First-principles data

r²SCAN+U predicts that a random alloy of Ni0.75Co0.25O [Fm-3m] has an avg. NN spacing (Ni–O) of 2.10 Å and an avg. NN spacing (Co–O) of 2.12 Å.
HSE06 gives Sc_Zn in wurtzite ZnO (remark: further charges may be stable) a (+1/0) thermodynamic transition level below the conduction band edge of 0.03 eV.
HSE06 predicts that the (10-2) surface of LiSr2ReN4 [P21/m] (ending in SrN (out of Sr2N) over Sr (out of Sr2N) and N, from the bulk band edges) has an electron affinity χ of 0.6 eV.
r²SCAN+rVV10 gives the (100) surface of CdC12N2H10Br2 [#2] (outermost layer Br, subsurface H) an outward relaxation of surface Br atoms relative to the slab center of 0.12 Å.
r²SCAN+rVV10 with HSE06 band edges predicts that Si on Al's site in InAlTe3 [Cc] has a (+1/0) thermodynamic transition level above the valence band edge of 1.17 eV, a (+1/0) thermodynamic transition level below the conduction band edge of 0.44 eV, a (0/-1) thermodynamic transition level above the valence band edge of 1.24 eV and a (0/-1) thermodynamic transition level below the conduction band edge of 0.36 eV.
r2SCAN gives WNiP [P-62m] a cell volume per atom of 12 A^3/atom.
r2SCAN gives the (20-1) surface of Ba2BiIr3O12 [#12] (outermost layer half a plane of Bi, subsurface Ba) a vacuum work function of 4.1 eV.
r2SCAN predicts that rock-salt CrN [Fm-3m] has a NN Cr–N separation of 2.07 Å.